| formula | symmetry | case | functional | result |
|---|---|---|---|---|
| Al$_4$CuCoTi$_2$ | R$\bar{3}$m | - | rev-vdW-DF2 | DOS within ~0.4 eV of E$_F$ 0.829 states/eV per atom |
| Ni₂PtRuSi₈ | P1̄, triclinic | neutral Ni-on-Si antisite defect (Ni_Si) (next to 3 Ni, 1 Ru and 6 Si), 36-atom supercell | HSE06 | DOS within ~0.4 eV of E$_F$ 0.226 states/eV per atom |
| HfLa$_3$Sb$_5$ | P6$_3$/mcm | neutral antimony on the hafnium site, cell size N$_{atoms}$ = 36 | PBEsol | DOS within ~0.4 eV of E$_F$ 0.342 states/eV per atom |
| La$_2$NTe | Cccm | substitutional selenium on the tellurium site, site fraction 1/8 | LDA | DOS within ~0.4 eV of E$_F$ 0.520 states/eV per atom |
| ZrIr7 | Fm-3m | neutral Ir vacancy (next to 10 Ir and 2 Zr), 32-atom cell | mBEEF | DOS within ~0.4 eV of E$_F$ 0.756 states/eV per atom |
| AlGaNiRu | Pmmm | neutral nickel on the aluminum site, cell size N$_{atoms}$ = 32 | r2SCAN | DOS within ~0.4 eV of E$_F$ 0.330 states/eV per atom |
| Bi$_3$In$_4$Au$_3$ | P3m1 | - | r2SCAN | DOS within ~0.4 eV of E$_F$ 0.393 states/eV per atom |
| Sc3Co2RhPt6 | C2/m | - | HISS | DOS within ~0.4 eV of E$_F$ 0.251 states/eV per atom; spin polarisation in the vicinity of the Fermi level -46.32 %; largest local spin magnetic moment μ$_{spin}$ 2.523 Bohr magnetons |
| AuPd$_{14}$Mn | P4/mmm | neutral gold on the palladium site (site 3 of 5), cell size N$_{atoms}$ = 32 | PBEsol | DOS within ~0.4 eV of E$_F$ 1.379 states/eV per atom; spin polarisation in the vicinity of the Fermi level 5.64 %; total spin magnetic moment of the cell 10.14 Bohr magnetons; largest local spin magnetic moment μ$_{spin}$ 3.969 Bohr magnetons |
| LaScGa2 | Fm-3m | neutral Ga vacancy, 32-atom cell | HSE06 | DOS within ~0.4 eV of E$_F$ 0.454 states/eV per atom |
| WTa$_{15}$ | Pm$\bar{3}$m | substitutional niobium on the tantalum site (site 1 of 4), site fraction 1/30 | OFR2 | DOS within ~0.4 eV of E$_F$ 1.262 states/eV per atom |
| SnRh$_6$Hf | P4/mmm | substitutional lead on the tin site, site fraction 1/4 | BEEF-vdW | DOS within ~0.4 eV of E$_F$ 0.936 states/eV per atom |